Within HSE06-D3(BJ)//r2SCAN+rVV10, the reaction H* + H* → H2(g) (recombinative desorption; both atoms leave one Si atom) with both atoms from the first of two neighbouring top atoms that aren't dimerised (SiH-H and GeH-H) on Si(001)-(2×1)-H surface (2.36 nm² cell) (remark: not checked against measurements) is found to have a ΔE_rxn (separated products) of 1.63 eV and a pre-desorption reaction energy (to adsorbed products) of 1.77 eV. Within r2SCAN on HSE06 geometries, the H_{i}-Va_{N} associate in beta-silicon nitride (P6_3/m) (charge -1, spin 1/2, on the N site with 3 Si at a mean 1.74 Å, about C1 symmetry, nucleus: Si with 1 H at 1.58 Å and 3 N at 1.74 to 1.77 Å, with the most spin) (remark: this charge is never the stable one; the isotropic part lacks core polarization) is found to have an isotropic ²⁹Si hyperfine parameter A_iso of -538 MHz and an A_dip(²⁹Si) (A∥ = A_iso + 2A_dip) of -32.3 MHz. Within transition-state theory on optB88-vdW//r2SCAN+rVV10 (no better than guessing on published processes), the initial uptake of bis(ethylbenzene)molybdenum after the inhibitor bis(dimethylamino)dimethylsilane (100 Pa; a full layer wherever it stays) on clean Mo(110) vs. amorphous SiO2 with 4.1 OH/nm² (precursor at 10 Pa) (remark: r2SCAN+rVV10 missed its lab check on sticking probabilities; first steps on ideal surfaces, not a film's selectivity; one patch of a glass that a learned potential made; the slab has a lower form; this approach missed its lab check on selectivity; uptake on Mo(110) may be too high; uptake on SiO2 is rough) is found to have an orders of magnitude by which uptake on Mo(110) is faster than on SiO2 at 150 °C of 12.3, an orders of magnitude by which uptake on Mo(110) is faster than on SiO2 at 250 °C of 9.3 and an orders of magnitude by which uptake on Mo(110) is faster than on SiO2 at 350 °C of 7.3. As measured, Pt2Si (I4/mmm) has a work function of 5.6 eV (approximate mid-value of reported values). Within rev-vdW-DF2, the (213) surface of Pt2Si (I4/mmm) (outer planes as cut: Pt/Pt/Si/Pt at depths of 0.0/0.7/1.0/1.3 Å, axes: 4.0 × 4.0 × 6.0 Å) (remark: not checked against measurements) is found to have an E_vac − E_F of 5.10 eV. Within DFT (r2SCAN), charge-compensated Gd/Si co-doped polar orthorhombic ZrO2 (Pca2_1) with Gd on 12.5% and Si on 6.25% of cation sites and vacancies on 3.12% of O sites (stress-free, one quasi-random Zr26Gd4Si2O62 cell, single domain, axis 1 the long one and 3 along the polarization as counted from fluorite) (remark: not checked against measurements; the polar phase is strongly distorted) is found to have an e31 of -0.38 C m⁻², an e32 of -0.93 C m⁻², an e15 of 0.08 C m⁻² and an e24 of 0.75 C m⁻². Within ωB97M-V//ωB97X-D3(BJ), the reactant complex of the gas-phase reaction Al(CH3CH(CH3)O)(CH3)2 + Si(OH)(OSiH3)3 → Al(OSi(OSiH3)3)(CH3CH(CH3)O)(CH3) + CH4 (singlet; second reactant: a molecular model of a lone silanol; surface modeled: silica) (remark: not checked against measurements) is found to have an enthalpy relative to the separated reactants at 298 K of -99.3 kJ mol⁻¹. MoCl5 adsorbed on a full inhibitor layer of butyl(dimethylamino)dimethylsilane (bound by SiMe2(nBu)(NMe2) + H* → SiC6H15* + C2H7N; 2.7 per nm²) on amorphous Al2O3 with 7.2 OH per nm² (1.11 nm² cell) was studied in r2SCAN+rVV10 (remark: one patch of a glass that a learned potential made; the slab has a lower form), where its shortest distance from the molecule's Cl to an inhibitor's H equals 2.78 Å, its precursor Mo height above the top non-hydrogen atom of the undisturbed layer equals -0.1 Å and its net Bader charge of the adsorbed molecule equals -0.05 e. the reaction Mo(N(CH3)2)4* → Mo(N(CH3)2)3* + N(CH3)2* on Si-terminated tetragonal MoSi2(112) precovered with 3.6 N(CH3)2 per nm² (1.65 nm² cell) was studied in harmonic transition-state theory on optB88-vdW//rev-vdW-DF2 (remark: the same calculation in rev-vdW-DF2 missed its lab check on clean surfaces' barriers; DFT didn't follow the whole path; may be too fast, as any rise to the separated fragments isn't counted), where its log₁₀ of the forward rate constant k_f (s⁻¹) at 200 °C equals -20.2, its log₁₀ of the forward rate constant k_f (s⁻¹) at 300 °C equals -15.7, its log₁₀ of the forward rate constant k_f (s⁻¹) at 400 °C equals -12.6 and its log10(reaction probability per collision from the gas) at 300 °C, site blocking by the layer ignored equals -26.2.